Calculated properties

r²SCAN+rVV10 with HSE06 band edges predicts that a silica (01-11) (P3$_2$21)/CaNb$_2$O$_4$ (011) (Pbcm) stack has a barrier height for holes going from SiO$_2$ to CaNb$_2$O$_4$ of -4.44 eV and a barrier height for electrons going from CaNb$_2$O$_4$ to SiO$_2$ of 1.33 eV.